rSCAN run on AlAsB3Sb3 (space group Pm, no. 6) (remark: doubtful: it includes the strain energy of another functional's geometry) finished: E_f = 0.28 eV/atom